First-principles data

Formula & Symmetry & System & Functional & Surface energy per unit area [J m⁻²] \\
\hline
BeZnS2 & R3m & (11-20) surface, 7.2 Å film & DFT (PBEsol) & 0.52 \\